First-principles data

compound & case & theory & remark & ¹¹⁵In quadrupole coupling C_Q (eQV_zz/h) [MHz] & η$_{Q}$ \\
\hline
low-density a-InGaZnO$_{4}$ model with ρ = 5.24 g·cm⁻³ & In atom (with a share of the trapped electrons; neighbours O at 2.16, 2.21, 2.29 and 2.62 Å; nearest metal Zn at 3.09 Å; 3.19 Å from the defect) at an O vacancy holding one H (charge -1; as H on metal; the missing O was bonded to 1 In, 1 Ga and 1 Zn; nearest metals Ga at 1.7 Å, Zn at 1.9 Å, Zn at 2.9 Å, In at 3.2 Å and In at 3.6 Å) & r²SCAN & such values missed their lab check, which had only other elements; a learned potential made the glass; it may ionize in a larger cell; metals trap two of the electrons, and in HSE06 such forms are almost never as stable as charge +1 & -132 & 0.62 \\